The (100) surface plane of AgCaCuSi₂ [I-4m2, tetragonal] (4.1 Å thick) was studied in HSE06 hybrid DFT, where its computed band gap equals 0.00 eV.

Within HSE06 hybrid DFT, the (110) surface plane of HfInNb [I4mm, tetragonal] (7.5 Å thick) is found to have a computed band gap of 0.00 eV.

Within evGW0@r²SCAN, La3SeO3 [R-3] is found to have a computed band gap of 1.32 eV.

Within SOGGA, the (001) surface plane of Ba₂F₆Pb [Immm, orthorhombic] (12.8 Å thick) is found to have a computed band gap of 4.58 eV.

H₄I₈LaSc₃ [Imm2, orthorhombic] was studied in B3LYP, where its computed band gap equals 3.36 eV.

Within HSE06 hybrid DFT, the (001) surface plane of Pd₄Te [P-42₁c, tetragonal] (11.5 Å thick) is found to have a computed band gap of 0.00 eV.

Within HSE12s, the (110) surface plane of AuSb [Fm-3m, cubic] (8.0 Å thick) is found to have a computed band gap of 0.00 eV.

Within HSE06 hybrid DFT, the (010) surface plane of Co₄NiPt₃ [Immm, orthorhombic] (3.7 Å thick) is found to have a computed band gap of 0.00 eV.